Simulation summary

- Y2Ag [P-62m], under an applied pressure of 4 GPa: r²SCAN density of states within about 0.2 eV of the Fermi level 0.607 states/eV per atom
- Fe4Co2PtNi3 [Amm2]: r²SCAN density of states within about 0.2 eV of the Fermi level 0.663 states/eV per atom, spin polarisation near the Fermi level -60.75 %, largest spin moment on one atom 3.068 μB
- mercurous fluoride [Fm-3m]: LDA density of states within about 0.2 eV of the Fermi level 0.430 states/eV per atom, mean Fermi velocity 5.871 10⁵ m/s
- Ta3Ir2PdGaAlIn [Pm], -1.5% uniaxial strain along [001]: OFR2 density of states within about 0.2 eV of the Fermi level 0.463 states/eV per atom
- Y6FeAs2 [P-62m]: LDA density of states within about 0.2 eV of the Fermi level 1.096 states/eV per atom, shear modulus (Hill average) 36.74 GPa, Young's modulus (Hill average) 94.74 GPa, elastic constant C11 119.0 GPa, elastic constant C12 62.72 GPa, elastic constant C13 50.87 GPa
- La4SnSiGe4 [P4/m]: GGA-PBEsol (remark: doubtful) density of states within about 0.2 eV of the Fermi level 0.450 states/eV per atom
- zirconium triselenide [P21/m]: LDA density of states within about 0.2 eV of the Fermi level 0.168 states/eV per atom
- CaEuFe4Si4 [Cmmm], under biaxial strain of -1% in the (010) plane: HSE density of states within about 0.2 eV of the Fermi level 0.301 states/eV per atom, spin polarisation near the Fermi level 23.91 %, largest spin moment on one atom 6.863 μB
- WSTe [P2/m]: r2SCAN+rVV10 density of states within about 0.2 eV of the Fermi level 0.337 states/eV per atom, shear modulus (Hill average) 37.61 GPa, Young's modulus (Hill average) 88.87 GPa, Poisson's ratio (Hill average) 0.181
- La4Pb2O [I4/mmm], under uniaxial strain of -3.6% in the [100] direction: MGGAC density of states within about 0.2 eV of the Fermi level 1.063 states/eV per atom
- Sc3CoCu2 [P4/mmm]: TM density of states within about 0.2 eV of the Fermi level 0.641 states/eV per atom, spin polarisation near the Fermi level 10.10 %, largest spin moment on one atom 0.802 μB
- Pt5Zn3 [Cmmm]: r²SCAN density of states within about 0.2 eV of the Fermi level 0.511 states/eV per atom
- RhCu2Al3 [P-3m1]: r²SCAN density of states within about 0.2 eV of the Fermi level 0.218 states/eV per atom, shear modulus (Hill average) 70.56 GPa, Young's modulus (Hill average) 184.8 GPa, elastic constant C11 286.6 GPa, elastic constant C12 118.3 GPa, elastic constant C13 81.23 GPa
- Ru9Ni [P-6m2], -3.6% biaxial strain in the (0001) plane: r²SCAN (remark: doubtful: the k-mesh, or the interpolation on it, may be too coarse) density of states within about 0.2 eV of the Fermi level 0.840 states/eV per atom
- YSc2Pd3 [P4/mmm], +1.6% biaxial strain in (001), no Poisson relaxation: vdW-DF-C09 density of states within about 0.2 eV of the Fermi level 0.701 states/eV per atom
- strontium digallide [P6/mmm], +4.5% strain along the [1-100] axis, no transverse cell relaxation: LAK density of states within about 0.2 eV of the Fermi level 0.450 states/eV per atom, mean Fermi velocity 5.393 10⁵ m/s, uniaxial stress, positive in tension 4.546 GPa